DFT results

With r²SCAN, we obtain for Mg<sub>2</sub>Ag<sub>9</sub>Ga [P4/mmm] a color coordinate L* of 91, a CIELAB red-green coordinate a* of 0.00, a CIE b* of 17 and a CIELAB chroma of 17.
With r²SCAN, we obtain for Co5Cu [Amm2] an average Co Bader charge of 0.02 e and an average Cu Bader charge of -0.12 e.
With r2SCAN+rVV10, we obtain for BaMnSb2 [I4/mmm] a computed band-gap energy of 0.0 eV.
Calculations on FeIrZn [Cmcm] with r²SCAN yield a heat of formation of -0.2 eV atom⁻¹.